compound & space group & case & functional & remark & result \\
\hline
B atom inserted into amorphous W$_{39}$Si$_{23}$N$_{38}$ & - & largest-void insertion with ionic relaxation, mean of the per-site values & PBEsol on r2SCAN geometries & not checked against measurements; a learned potential made the glass & dissolution energy relative to bulk B -0.16 eV \\
amorphous SiC:H dielectric whose H atomic fraction is 42% (represented by Si$_{40}$C$_{44}$H$_{60}$) & - & reaction Si-H + CH3OH → Si-OCH3 + H2 of one molecule with one Si-H bond, for one typical Si–H bond of length 1.49 Å, with Si bound to 1 H and 3 C and the departing H bound to 1 Si & r2SCAN+rVV10 & this method missed its lab check on reaction energies; the glass is a bond-switching model & reaction energy (relative to the gas-phase molecule and pristine glass, by-product in the gas phase, negative if exothermic) -0.47 eV \\
gaseous FeH(CO)2 & - & name: dicarbonylhydridoiron & G0W0@ωB97X-D3(BJ)//ωB97X-D3(BJ) & not checked against measurements; a ground state's spin is unsure & BE of occupied level 1 (levels counted from the highest, degeneracies grouped) 7.6 eV; BE of occupied level 2 (levels counted from the highest, degeneracies grouped) 8.0 eV; BE of occupied level 3 (levels counted from the highest, degeneracies grouped) 8.5 eV; BE of occupied level 4 (levels counted from the highest, degeneracies grouped) 9.8 eV; BE of occupied level 5 (levels counted from the highest, degeneracies grouped) 9.8 eV; BE of occupied level 6 (levels counted from the highest, degeneracies grouped) 10.2 eV \\
near-interface oxygen vacancy in a-HfO$_2$/a-Al$_2$O$_3$ & - & 3-coordinated site (all Al) in amorphous Al$_2$O$_3$, 4.1 Å away from interface 1 & HISS & one site in one model; a metastable level in HSE06; a nearby site is lower; a lower state of another sort isn't counted; not converged with the cell's size; a lower structure may be missing; the same calculation in HSE06 missed its lab check & trap energy E$_T$ − E$_V$ for the +2/+1 transition, with respect to the a-HfO$_2$ valence band 4.94 eV \\
Ti(CH3)Cp2 adsorbed on Si/Ti-terminated C54-TiSi2(131) (axes a < b < c) & - & - & rev-vdW-DF2 & this method missed its lab check; an adsorbate's ring lies on the surface, and has nearly left its metal & formation energy E$_f$ with respect to solid titanium and gaseous CH$_4$ and H$_2$ 8.22 eV \\
gaseous ZnBrI & - & name: bromoiodozinc & G0W0@ωB97X-D3(BJ)//ωB97X-D3(BJ) & not checked against measurements & BE of occupied level 2 (levels counted from the highest, degeneracies grouped) 11.1 eV; BE of occupied level 3 (levels counted from the highest, degeneracies grouped) 11.6 eV; BE of occupied level 4 (levels counted from the highest, degeneracies grouped) 13.1 eV; BE of occupied level 5 (levels counted from the highest, degeneracies grouped) 18.5 eV; BE of occupied level 6 (levels counted from the highest, degeneracies grouped) 18.7 eV; BE of occupied level 7 (levels counted from the highest, degeneracies grouped) 21.4 eV \\
BN & F-43m & C on B's site next to O on N's site, charge -1, spin 1/2, about Cs symmetry, nucleus: B with 4 N at 1.52 to 1.59 Å, 2.11 Å from the atom with the most spin, mean of 2 alike & DD-PBE0 on HSE06 geometries & - & ¹¹B isotropic HFCC 11.0 MHz; dipolar hyperfine coupling T of ¹¹B (A∥ = a$_{iso}$ + 2T) 1.06 MHz; ¹¹B quadrupolar coupling constant C$_Q$ 0.33 MHz; local spin population from Voronoi analysis 0.014 electrons \\
prereaction complex for gas-phase formation of Ni(OOH)Cl and HCl from NiCl$_2$ and H$_2$O$_2$ by protonolysis & - & 2S+1 = 3 & ωB97X-D3(BJ) & - & entropy difference ΔS vs. free reactants (298 K, 1 bar) -130.7 J/(mol K); net charge of the first reactant fragment from Hirshfeld population analysis -0.15 e; total spin population on the atoms of the first reactant 1.94 \\
amorphous 2:3:1 indium-gallium-zinc oxide & - & In atom (bonded to 5 O; 3.39 Å from the defect) at interstitial H (charge +1; as a hydroxyl; nearest metals Ga at 2.4 Å, Ga at 2.5 Å, In at 2.7 Å, Ga at 2.9 Å and Ga at 3.0 Å) & r2SCAN meta-GGA & not checked against measurements; a learned potential made the glass; without the cell's charged background, about 0.2 eV higher per unit of positive charge; with the core hole its sign may differ & In 1s BE shift (initial state only) vs. mean In BE of the defect-free film -0.25 eV; ΔE$_B$(In 1s, initial state) with respect to the same site in the defect-free cell 0.05 eV \\
aqueous conversion of [Ba(C6H5O7)(H2O)5]⁻ (distorted dodecahedral, singlet, ligand bound by 1 alcohol OH and 2 carboxyl O, protonated at coordinated alcohol O) to [Ba(C6H5O7)(H2O)6]⁻ (capped square antiprismatic, singlet, ligand bound by 3 carboxyl O, protonated at alcohol O) & - & balanced by liquid water; ligand, in any protonation state: citrate & LC-ωPBE-D3(BJ)/SMD//B3LYP-D4 with no outer waters & not checked against measurements & standard Gibbs free energy change at 25 °C 40.5 kJ mol⁻¹ \\
GaN with dual cation substitution by Zn (8.33%) and Zr (8.33%) in the layered-hexagonal (h-BN-type) phase, layers held planar & - & epitaxially strained to the (0001) plane of the wurtzite phase at +2% biaxial strain, single Ga$_{40}$Zn$_4$Zr$_4$N$_{48}$ SQS & r2SCAN meta-GGA & not checked against measurements & a-axis lattice constant 3.295 Å; cell parameter c 4.887 Å \\
HfO$_2$ (hafnia) & Pca2$_1$ & indium atom occupying a hafnium lattice site, M$_{tot}$ = 1 μ_B at q = 0, M$_{tot}$ = 0 μ_B at q = -1 & HISS & the same atoms are lower as another defect; such barriers missed their lab check, and real ones can be far lower & height of the crossing point above the initial-state minimum in the configuration coordinate diagram, hole capture at q = -1 0.01 eV; ΔE$_b$ for h⁺ capture (Marcus), initial charge state -1 0.01 eV \\
monoclinic zirconium dioxide & P2$_1$/c & complex formed by a hafnium atom occupying a zirconium lattice site and a chlorine atom occupying an oxygen lattice site, charge 0, spin 1/2, on the O site with 3 Zr at a mean 2.09 Å, about C1 symmetry, nucleus: Zr with 7 O at 2.06 to 2.30 Å, 3.3 Å from the atom with the most spin & PBEsol on HSE06 geometries & - & local spin population from Voronoi analysis 0.027 electrons \\
GaP (gallium(III) phosphide) & - & copper atom occupying a gallium lattice site, M$_{tot}$ = 1 μ_B at q = -1, M$_{tot}$ = 0 μ_B at q = -2 & r2SCAN meta-GGA & from an extrapolated curve; such barriers missed their lab check, and real ones can be far lower & height of the crossing point above the initial-state minimum in the configuration coordinate diagram, hole capture at q = -2 0.88 eV \\
otherwise uncovered (11-20) surface of GaN & - & reaction Cl* + H* → HCl(g) (recombinative desorption) at two bonded surface atoms (Ga-Cl and N-H), surface supercell of 1.14 nm² & rev-vdW-DF2//r2SCAN+rVV10 & not checked against measurements; other bonds change too & ΔE$_{rxn}$ (separated products) 2.17 eV; energy change of reaction up to the adsorbed products 1.81 eV; energy required to desorb the gaseous product 0.36 eV \\
pristine Co(0001) & - & band of the symmetric Co-Cl stretch of Cl bonded to three Co (mixed with the motion of the slab's own bonds; Mo-Cl stretch of Cl bonded to two Co and Mo; one mode per cell) at the reacting site after the step MoCl5 → MoCl4* + Cl*, simulation cell of 0.8 nm² & DFT (PBEsol) & the product may have lower forms & d$_{avg}$ of the bonds involved in the stretching mode 2.269 Å \\